Calculated properties

compound & space group & method & average volume per atom [A^3/atom] \\
\hline
SrLaMg$_2$Ru & P4/mmm & r²SCAN & 29 \\
Na$_3$TmBi$_2$S$_6$ & C2/m & r²SCAN & 23 \\
ordered W$_{0.5}$Mo$_{0.5}$C & Imm2 & r²SCAN & 10 \\
CoMnCr$_4$S$_8$ & F$\bar{4}$3m & r²SCAN & 18 \\
NiPt$_2$ & I4$_1$/amd & r²SCAN & 14 \\
Ba$_8$Rh$_3$Pd & R$\bar{3}$m & r2SCAN+rVV10 & 42 \\
FeCo$_7$ & Pmmm & r²SCAN & 11 \\
Y$_4$ZnInO & Cmcm & r²SCAN & 24 \\
Ba$_3$RhIn$_3$ & C2/m & r²SCAN & 35 \\
NiZrTe$_2$ & Cmce & r2SCAN+rVV10 & 25 \\
BaCa$_2$RuO$_5$ & Immm & r²SCAN & 14 \\
ZrNiPtZn & I$\bar{4}$m2 & r²SCAN & 15 \\